Simulation summary

[a collision-limit estimate on r2SCAN-D4//PBE0-D3(BJ)] gas-phase reaction AlEt3(NCMe) → AlEt3 + MeCN, NCMe: acetonitrile (remark: not checked against measurements): upper-bound log10 k(p→∞) at 200 °C, with k in s⁻¹ = 8.7, upper-bound log10 k(p→∞) at 300 °C, with k in s⁻¹ = 10.2, upper-bound log10 k(p→∞) at 400 °C, with k in s⁻¹ = 11.3
[a collision-limit estimate on ωB97M-V//PBE0-D3(BJ)] the gas-phase reaction BMe2(CF3) → BMe2 + CF3 (remark: not checked against measurements): upper-bound log10 k(p→∞) at 200 °C, with k in s⁻¹ = -30.9, upper-bound log10 k(p→∞) at 300 °C, with k in s⁻¹ = -22.2, upper-bound log10 k(p→∞) at 400 °C, with k in s⁻¹ = -16.1